* LaMg₂As₂ in P3̄m1: DFT (LDA) formation energy from the elements -1.0 eV/atom
* MgSiAsP in I2₁2₁2₁: r²SCAN+D3(BJ) harmonic mean of the directional hole effective masses 0.317 m_0
* NbCoGe in P63mc: SevenNet-l3i5 (machine-learned potential) volume 15 Å³/atom
* Ti₂TaSiC₄ in P3m1: revTPSS (remark: doubtful: it includes the strain energy of another functional's geometry) formation energy from the elements -0.1 eV/atom
* Na2SnZrS4 in P2/m, on the lattice of Na2SnZrSe4: optB86b-vdW computed band gap 0.3 eV
* AgV₃ in Cmmm: DFT-r2SCAN crystallographic density Dx 7.573 g/cm3, average nearest-neighbor distance 2.557 Å, cell parameter a 3.077 Å, b lattice parameter 4.260 Å, unit cell dimension c 8.721 Å, mean first-shell distance at the V site 2.770 Å
* Mg₃Cd₂S₂Te₃ in R3m, +1% biaxial strain in the (0001) plane: PET-MAD-S 1.6 (machine-learned potential) (remark: without LO-TO splitting) maximum zone-center phonon frequency (no LO-TO splitting) 312 cm⁻¹
* InTi₃ in I4/mmm: DFT-r2SCAN (remark: without LO-TO splitting) maximum zone-center phonon frequency (no LO-TO splitting) 270 cm⁻¹
* SnAu₂MgCa in I4̄m2, on the lattice of SrMgAu2Sn: WC density of states within about 0.2 eV of the Fermi energy 0.529 states/eV per atom
* AgCu5 in P-62m, on the lattice of AgZn5: DFT-HSE06 computed band gap 0.0 eV
* Ni₅Sc in F4̄3m, +0.8% biaxial strain in the (111) plane: DFT-HSE06 lowest zone-centre optic mode frequency (negative when imaginary) 113.5 cm⁻¹
* Al₃BSb₃As in Amm2: DFT-PBEsol bulk modulus K 66 GPa